{"formula": "orthorhombic CsO", "sg": "Immm, orthorhombic", "xc": "DFT-PBE", "lowest optical phonon at the zone centre (negative if imaginary) [cm⁻¹]": 61.24}
{"formula": "InGaO3", "sg": "R3c", "case": "+3% uniaxial strain along [0001]", "xc": "DFT-PBEsol", "remark": "without LO-TO splitting", "top optical phonon [cm-1]": 618}
{"formula": "NbMoCo4", "sg": "F-43m", "xc": "SevenNet-0 (machine-learned potential)", "bulk modulus [GPa]": 218}
{"formula": "monoclinic Sc6Se2Te7", "sg": "C2/m, monoclinic", "xc": "r2SCAN+D3(BJ)", "mean distance from the Sc site to its 6 nearest neighbours [Å]": 2.899}